First-principles data

The Re$_{i}$ defect in tetragonal TaTiN$_{2}$ [I4$_{1}$/amd] (alloy with ordered site occupancies) was studied in RPBE on r²SCAN geometries (remark: not checked against measurements), where its dissolution energy of Re, referenced to bulk Re equals 8.64 eV.
The reaction AsH3(g) → AsH2* + H* (dissociative adsorption; AsH2 goes to the B atom and H to the Ge atom) at the two atoms of one dimer (bare Ge and bare B) on clean Ge(001)-2×1 (2.56 nm² cell) was studied in transition-state theory on r²SCAN+rVV10 (remark: this method missed its lab check on barriers), where its log₁₀ of the rate of crossing the barrier from the gas, per free site, in s⁻¹, at p = 1 Torr and T = 300 °C equals 3.9, its log₁₀ of the rate of crossing the barrier from the gas, per free site, in s⁻¹, at p = 1 Torr and T = 400 °C equals 3.7, its log₁₀ of the rate of crossing the barrier from the gas, per free site, in s⁻¹, at p = 1 Torr and T = 500 °C equals 3.6, its log10 k$_{ads}$→TS (k in s⁻¹) at 300 °C equals 7.8, its log10 k$_{ads}$→TS (k in s⁻¹) at 400 °C equals 8.6 and its log10 k$_{ads}$→TS (k in s⁻¹) at 500 °C equals 9.2.
Within r²SCAN, a Ga atom (with a share of the trapped electrons; neighbours O at 1.88, 1.93 and 1.98 Å; H at 2.05 Å; nearest metal Ga at 2.42 Å; 1.47 Å from the defect) at an O vacancy holding one H (charge -1; as H on metal; the missing O was bonded to 3 Ga; nearest metals Ga at 1.5 Å, Ga at 1.7 Å, Ga at 2.1 Å, Zn at 3.6 Å and Ga at 3.6 Å) in amorphous oxide of Ga and Zn in the atomic ratio 2:1 (remark: such values missed their lab check; a learned potential made the glass; metals trap two of the electrons) is found to have a quadrupole interaction constant C_Q of the ⁷¹Ga nucleus of -24.2 MHz and an electric-field-gradient (EFG) asymmetry η of 0.54.
interstitial zinc near the interface between amorphous HfO$_{2}$ and the underlying amorphous In$_{3}$GaZn$_{2}$O$_{8}$ (2.9 Å into the amorphous HfO2 from interface 2, bonded to 5 O at charge +2) was studied in r²SCAN (remark: one site in one model; shallow levels aren't counted), where its only stable charge state within the gap of amorphous In$_{3}$GaZn$_{2}$O$_{8}$ equals 2 e.
A Zn atom (neighbours O at 1.97, 2.01 and 2.07 Å; H at 1.62 Å; nearest metal Zn at 2.82 Å; 1.62 Å from the defect) at interstitial H (charge -1; as H on metal; nearest metals Zn at 1.6 Å, Zn at 1.7 Å, Zn at 2.5 Å, Zn at 3.0 Å and Ga at 3.0 Å) in amorphous oxide of Ga and Zn in the atomic ratio 1:5 was studied in r²SCAN ΔSCF (remark: not checked against measurements; a learned potential made the glass; usually not the lowest form at this charge; includes a lasting rearrangement of the glass; without the cell's charged background, about 0.2 eV higher per unit of positive charge), where its zinc 2p core-level binding energy minus its mean value in the film without defects equals 0.05 eV.
Within transition-state theory on rev-vdW-DF2//r²SCAN+rVV10, the reaction SiH4(g) + H* → SiH3* + H2(g) (exchange with a surface group; the molecule's H atom bonds to the surface group's H atom, and the rest of the molecule stays on the surface) at a surface N atom on InN(000-1):H (H coverage of 3/4 monolayer, surface supercell of 1.30 nm²) (remark: not checked against measurements) is found to have a log₁₀ of the rate of crossing the barrier from the gas, per free site, in s⁻¹, at p = 1 Torr and T = 400 °C of 1.4, a log₁₀ of the rate of crossing the barrier from the gas, per free site, in s⁻¹, at p = 1 Torr and T = 550 °C of 1.7, a log₁₀ of the rate of crossing the barrier from the gas, per free site, in s⁻¹, at p = 1 Torr and T = 700 °C of 1.9, a log10 k$_{ads}$→TS (k in s⁻¹) at 400 °C of 9.4, a log10 k$_{ads}$→TS (k in s⁻¹) at 550 °C of 10.1 and a log10 k$_{ads}$→TS (k in s⁻¹) at 700 °C of 10.7.
An O atom (bonded to 1 Ga and 3 Zn; 3.58 Å from the defect) at an O vacancy (charge +2; the missing O was bonded to 1 Ga and 3 Zn; nearest metals Ga at 2.1 Å, Zn at 2.4 Å, Zn at 2.4 Å, Zn at 2.6 Å and Zn at 3.3 Å) in amorphous oxide of Ga and Zn in the atomic ratio 1:2 was studied in r²SCAN (remark: such values missed their lab check; a learned potential made the glass; includes a lasting rearrangement of the glass), where its ¹⁷O quadrupole coupling C_Q (eQV_zz/h) equals 2.85 MHz and its electric-field-gradient (EFG) asymmetry η equals 0.68.
Within harmonic transition-state theory on RPBE//rev-vdW-DF2, CH$_{3}$CHC(ads) → CH$_{2}$CHC(ads) + H(ads) on Ti$_{5}$Si$_{3}$(0001) with mixed Si/Ti termination (remark: the program warned about an electronic state; the barrier may be too low, as DFT didn't follow the whole path) is found to have a decadic logarithm of the forward rate coefficient in s⁻¹ at 200 °C of 7.2, a decadic logarithm of the forward rate coefficient in s⁻¹ at 300 °C of 8.2, a decadic logarithm of the forward rate coefficient in s⁻¹ at 400 °C of 9.0 and a base-10 logarithm of the per-site reverse rate constant in s⁻¹ at 300 °C and unit coverages of 0.0.
Within harmonic transition-state theory on RPBE//rev-vdW-DF2, the reaction CH3CH2I* → CH3CHI* + H* on Ir(111) precovered with 1.9 (MeCp) per nm² (1.61 nm² cell) (remark: the barrier may be too high, as the path starts above the reactants' lowest state; any barrier to entering the layer is left out) is found to have a log10 of the reactive sticking coefficient at 300 °C, neglecting site blocking by the layer of -17.9.
gaseous WOCl4(NHMe2) (name: tetrachloro(dimethylamine)oxotungsten) was studied in binary-encounter-Bethe (BEB) theory on G0W0 levels//ωB97X-D3(BJ) (remark: not checked against measurements), where its Maxwellian-averaged ionization rate coefficient at an electron temperature of 2 eV equals 4.9e-16 m³/s, its Maxwellian-averaged ionization rate coefficient at an electron temperature of 3 eV equals 4.8e-15 m³/s, its Maxwellian-averaged ionization rate coefficient at an electron temperature of 5 eV equals 3.5e-14 m³/s and its Maxwellian-averaged ionization rate coefficient at an electron temperature of 10 eV equals 1.9e-13 m³/s.
Mn on Ga's site next to a vacancy of N in wurtzite GaN [P63mc] (charge +2, spin 3/2, about Cs symmetry, nucleus: Ga with 4 N at 1.93 to 1.98 Å, 3.08 Å from the atom with the most spin, mean of 2 alike) was studied in r²SCAN on HSE06 geometries (remark: may be spin-contaminated), where its ⁶⁹Ga quadrupole coupling constant equals 10.6 MHz and its spin density integrated over the atom's Voronoi cell equals 0.009 electrons.
An In atom (with a share of the trapped electrons; neighbours O at 2.16, 2.19 and 2.28 Å; nearest metal In at 2.95 Å; 2.47 Å from the defect) at interstitial H (charge -1; as a hydroxyl; nearest metals Zn at 2.4 Å, In at 2.5 Å, In at 2.5 Å, Ga at 2.7 Å and Ga at 2.7 Å) in a-InGaZnO (In:Ga:Zn = 2:3:1) was studied in HSE06 on r²SCAN geometries (remark: such values missed their lab check, which had only other elements; a learned potential made the glass; metals trap two of the electrons, and in HSE06 such forms are almost never as stable as charge +1), where its indium-115 quadrupolar coupling C_Q equals -329 MHz and its electric-field-gradient (EFG) asymmetry η equals 0.60.
Within r²SCAN+rVV10//rev-vdW-DF2, the reaction AlH(Me-amd)* → Al(Me-amd)* + H* on Ni(111) (Me-amd: N,N'-dimethylacetamidinate) (remark: the same calculation in rev-vdW-DF2 missed its lab check; no saddle, as the path falls straight to the products) is found to have an energy of the highest point on the proposed path relative to the adsorbed reactant of 0.23 eV.
The Au$_{Al}$ defect in luzonite AlGa$_{3}$As$_{4}$ [P-43m] (ordered alloy, at the chemical-potential limit that minimizes the defect formation energy, μ_Au = 0 eV and μ_Al = -1.17 eV referenced to the elements) was studied in r²SCAN with HSE06 band edges (remark: the defect may not keep this charge in a larger cell; not checked against measurements), where its charge-state +2 formation energy (E$_{F}$ at the VB maximum) equals 2.39 eV.
B1 SrO with 4 substitutional Ba on the Sr sublattice per 16-formula-unit supercell (single SQS cell clamped at its stress-free shape and volume, P1 space group, pseudocubic setting with a ≤ b ≤ c, one domain, T = 0 K) was studied in r²SCAN+rVV10 with PBEsol's Born charges and ε∞ (remark: not checked against measurements), where its effective k value along a over ±1 MV/cm equals 25.3, its induced polarization P$_{ind}$ (1 MV/cm, E ∥ a, stiffer sense) equals 2.15 μC/cm2, its energy storage density at 1 MV/cm along the a axis, in the stiffer sense equals 1.07 J/cm³, its a-axis polarisation induced by a field of 1 MV/cm in the more polarisable sense equals 2.16 μC/cm2 and its capacitive energy density at an a-axis electric field of 1 MV/cm with the softer polarity equals 1.08 J/cm³.
Within r²SCAN+rVV10, O$_{3}$ on the clean zb-ZnS(110) surface (intact molecule, surface coverage 0.82 nm^-2) (remark: this method missed its lab check; at best metastable, as a reacted form is lower in r2SCAN+rVV10) is found to have an adsorption energy, defined as E(adsorbate/surface) − E(surface) − E(free adsorbate) of -0.95 eV.
Within PBEsol on rescaled r²SCAN geometries, a free-standing 3.08 nm thick (111) film of Rh [Fm-3m] (14 atomic layers, with 8 H atoms/nm² adsorbed in an ordered layer on the top face, 300 K, current along [1-21]) (remark: not checked against measurements; functionals differ widely on its moments) is found to have a Sharvin conductance per unit width with E$_{F}$ shifted by -0.2 eV of 70.1 G₀/nm, a Sharvin conductance per unit width with E$_{F}$ shifted by -0.1 eV of 69.9 G₀/nm, a Sharvin conductance per unit width with E$_{F}$ shifted by +0.1 eV of 67.3 G₀/nm and a Sharvin conductance per unit width with E$_{F}$ shifted by +0.2 eV of 68.8 G₀/nm.
Within RPBE//rev-vdW-DF2, the reaction Si2Cl6* → 2 SiCl3* on Ni/Si-terminated NiSi(111) precovered with 0.6 iPr-dad per nm² (1.54 nm² cell, iPr-dad: 1,4-diisopropyl-1,4-diazabutadiene) (remark: only an estimate, as no saddle converged; the clean surface's cell may differ in width; the clean surface's value is doubtful) is found to have a transition-state energy relative to that on the clean surface, both referenced to the gas phase of -0.13 eV.
Within PBEsol on HSE06 geometries, a nearest-neighbor Ta$_{Sn}$–Zn$_{Sn}$ pair in rutile SnO$_{2}$ (charge 0, spin 1/2, about Cs symmetry, nucleus: Ta with 6 O at 1.86 to 2.09 Å, part of the defect, 4.92 Å from the atom with the most spin) (remark: transition-metal guests' couplings missed their lab check; the PAW potential made test molecules' isotropic parts too large; the isotropic part lacks core polarization) is found to have an isotropic hyperfine coupling constant of ¹⁸¹Ta of -1.09 MHz.
α-Ga$_{2}$O$_{3}$ (R-3c) doped with Zr on 3.12% of the Ga sites (1.3×10²¹ cm⁻³) (neutral dopants on a regular lattice, r2SCAN cell of the dopant-free crystal, SOC off) was studied in r²SCAN (remark: not checked against measurements), where its E$_{F}$ − E$_{C}$ (rigid-band approximation, undoped host at the same electron concentration) equals 1.280 eV and its rigid-band DOS at E$_{F}$ of the host at the same n-type carrier concentration equals 2e+21 per eV per cm³.
Within GGA-PBEsol, a nearest-neighbor Ga$_{Be}$–V$_{Be}$ pair in alpha-BeO (ground-state configuration along the migration path) (remark: a rival form or path lies close; not checked against measurements) is found to have a defect relaxation volume in charge state -1 at E$_{F}$ = E$_{VBM}$ of 10.4 Å^3 and a relaxation volume at charge -1, Fermi level at the bottom of the conduction band of 2.7 Å^3.
gaseous GaMe2(iPr-amd) (name: (N,N'-diisopropylacetamidinato)dimethylgallium) was studied in B2GP-PLYP-D3(BJ)//ωB97X-D3(BJ) (remark: not checked against measurements), where its VIE equals 7.60 eV and its adiabatic ionization energy equals 7.31 eV.
Within r²SCAN+rVV10, the reaction Ga(C2H5)3(g) → Ga(C2H5)2* + C2H5* (dissociative adsorption; Ga(C2H5)2 goes to the As atom and C2H5 to the In atom) at two bonded surface atoms (bare In and bare As) on clean (110) surface of InAs (1.57 nm² slab cell) is found to have a ZPE correction to the activation barrier, relative to the adsorbed state of 0.01 eV, a ΔZPE of the transition state relative to the separated reactants of 0.01 eV, a ZPE shift of the initial-state adsorption energy (before reaction) of 0.00 eV and a zero-point vibrational contribution to the energy of reaction, with the separated reactants as the zero of energy and the product as the final state of 0.01 eV.
Within HSE, Cl on Se's site in alpha-GeSe [Pnma] (with the pure elements as reservoirs) (remark: not checked against measurements) is found to have a midgap formation energy of 0.02 eV.
the reaction SiHI3* → SiI3* + H* on Si-terminated ZrSi2(021) (axes c < a < b) was studied in harmonic transition-state theory on RPBE//rev-vdW-DF2 (remark: the path may rise further; only an estimate, as no saddle converged; the reactant is unbound in this method, so this means little), where its decadic logarithm of the forward rate coefficient in s⁻¹ at 200 °C equals 13.0, its decadic logarithm of the forward rate coefficient in s⁻¹ at 300 °C equals 13.1 and its decadic logarithm of the forward rate coefficient in s⁻¹ at 400 °C equals 13.1.
Ar migration by the interstitial mechanism in Ti [P63/mmc] was studied in r²SCAN+rVV10 on rescaled r²SCAN geometries (remark: not checked against measurements), where its classical energy barrier to three-dimensional migration (no ZPE) equals 1.08 eV and its 3D diffusion barrier with r2SCAN zero-point correction equals 1.06 eV.
A nearest-neighbor Ti$_{Hf}$–V$_{O}$ pair in o-HfO$_{2}$ [Pca2$_{1}$] (charge -1, spin 1/2, on the O site with 4 Hf at a mean 2.18 Å, about C1 symmetry, nucleus: O with 3 Hf at 2.09 to 2.25 Å and 1 Ti at 2.13 Å, 2.13 Å from the atom with the most spin) was studied in r²SCAN on HSE06 geometries (remark: the electron may be partly the host's own; in a test radical the isotropic part was over 25% off the all-electron value), where its isotropic part of the ¹⁷O hyperfine tensor equals -2.46 MHz and its axial component of the ¹⁷O hyperfine tensor, (A∥ − A$_{iso}$)/2 equals -2.51 MHz.
The Os$_{Ti}$ defect in antiferrodistortive TiSrO$_{3}$ (charge -1, spin 1/2, about C4h symmetry, nucleus: Ti with 6 O at 1.85 to 2.02 Å, 3.87 Å from the atom with the most spin, mean of 2 alike) was studied in PBEsol on HSE06 geometries (remark: hardly checked against measurements for such a metal; some of the distortion may be the host's own), where its A$_{iso}$(⁴⁷Ti) equals -0.31 MHz and its axial component of the ⁴⁷Ti hyperfine tensor, (A∥ − a$_{iso}$)/2 equals 0.13 MHz.
An O atom (bonded to 1 In and 2 Ga; 2.68 Å from the defect) at an O vacancy holding one H (charge -1; as H on metal; the missing O was bonded to 3 In and 1 Ga; nearest metals Ga at 1.5 Å, In at 2.4 Å, In at 2.4 Å, In at 2.5 Å and Ga at 3.6 Å) in amorphous oxide of In and Ga in the atomic ratio 1:1 was studied in r²SCAN (remark: not checked against measurements; a learned potential made the glass; it may ionize in a larger cell; metals trap two of the electrons, and in HSE06 such forms are almost never as stable as charge +1; without the cell's charged background, about 0.2 eV higher per unit of positive charge; with the core hole its sign may differ), where its initial-state ΔBE(O 1s) vs. the O mean in the defect-free film equals 0.16 eV and its initial-state O 1s core-level binding energy shift relative to the same atom in the defect-free structure equals -0.24 eV.
Cleavage along the (0001) plane of hexagonal Si [P6$_{3}$/mmc] (hex-diamond structure, cleavage through the 2.37 Å gap between atomic planes) was studied in PBEsol on rescaled r²SCAN geometries (remark: not checked against measurements), where its unrelaxed cleavage energy (total for both faces) equals 3.41 J/m² and its critical stress σ$_{c}$ for rigid cleavage, estimated at the r²SCAN peak-stress opening equals 22.1 GPa.
An ordered monolayer of the amine C8H19N (R-NH2 → RNH2*, R = octyl) on clean (110) facet of RuAl (3.19 molecules/nm², 2 per cell) was studied in optB88-vdW on rev-vdW-DF2 geometries (remark: this kind of calculation missed its lab check; r2SCAN+rVV10's magnetism here may be an artefact; such changes were mostly too negative; noisy by about 0.05 eV), where its work function shift ΔΦ on coating equals -2.30 eV.
interstitial H in amorphous In-W oxide (In:W = 5:1) (charge -1, with H bonded to In at 1.81 Å, In at 2.11 Å, and 2.53 Å from the nearest O) was studied in r²SCAN (remark: a learned potential made the glass; this method's wavenumbers just missed their lab check), where its maximum harmonic vibrational wavenumber of H equals 1437 cm^-1 and its net charge on H by Bader partitioning equals -0.40 e.